{"compound": "β-Ni₂O₇P₂", "method": "Boltzmann equation in the hybrid HSE06", "mean relative phonon linewidth at room temperature (BTE, HSE06) [%]": 18.42}